Computed values

With RPBE//rev-vdW-DF2, we obtain for the reaction 2 HfCp2Cl2(g) + 1/2 H2(g) + 2 SiH4(g) → HfSi2(s) + HfCl4(g) + 17/2 C2H2(g) + 3 CH4(g) (remark: this method missed its lab check, putting depositions too far uphill) an electronic reaction energy of 14.49 eV, a reaction free energy with each gas at 1 bar (200 °C) of 7.71 eV, a reaction free energy with each gas at 1 bar (300 °C) of 6.35 eV and a reaction free energy with each gas at 1 bar (400 °C) of 5.00 eV.
With r2SCAN+rVV10//rev-vdW-DF2, we obtain for the reaction Ni(CH2CHCH2)Cp(g) + 21/2 O2(g) → Ni(s) + 8 CO2(g) + 5 H2O(g) (remark: this method missed its lab check, putting depositions too far uphill) an electronic reaction energy of -44.48 eV, a reaction free energy with each gas at 1 bar (200 °C) of -44.83 eV, a reaction free energy with each gas at 1 bar (300 °C) of -44.98 eV and a reaction free energy with each gas at 1 bar (400 °C) of -45.13 eV.